First-principles data

crystal & space group & system & method & remark & result \\
\hline
1T-SnSe2 & P-3m1 & - & PBE+D3(BJ) & - & hole mass (harmonic mean over directions) 0.549 m_e \\
B1 lithium fluoride & - & +1.6% uniaxial deformation along [001] & DFT-LDA & - & hole mass (harmonic mean over directions) 2.307 m_e; energy relative to the unstrained cell 0.520 meV/atom; uniaxial stress, positive in tension 2.033 GPa \\
AlB$_{5}$N$_{6}$ & R32, no. 155 & - & PBE+D4 & - & hole mass (harmonic mean over directions) 0.980 m_e \\
ZrGeSi$_{2}$O$_{8}$ & P3, no. 143 & 4 GPa & r2SCAN meta-GGA & doubtful & hole mass (harmonic mean over directions) 2.990 m_e \\
ordered Mg$_{0.5}$Cd$_{0.5}$TiO$_{3}$ & R3, no. 146 & +1.2% uniaxial deformation along [1$\bar{1}$00] & DFT (PBE) & - & hole mass (harmonic mean over directions) 1.562 m_e; energy relative to the unstrained cell 0.971 meV/atom; uniaxial stress, positive in tension 2.428 GPa \\
hydrophilite (calcium chloride) & - & - & PBEsol+D3(BJ) & - & hole mass (harmonic mean over directions) 1.146 m_e \\
Cs$_{4}$Au$_{6}$S$_{5}$ & P31m, no. 157 & 2 GPa & DFT (PBEsol) & - & hole mass (harmonic mean over directions) 2.011 m_e \\
WMoSe4 & Pmma & - & rev-vdW-DF2 & - & hole mass (harmonic mean over directions) 0.977 m_e \\